Formula & Space group & Theory & Remark & Energy of mixing from RbKS3 and RbNaS3 in the Cmc21 structure [meV/atom] \\
\hline
ordered RbK0.5Na0.5S3 & Cm, No. 8 & WC & doubtful: it includes the strain energy of another functional's geometry & 7.205 \\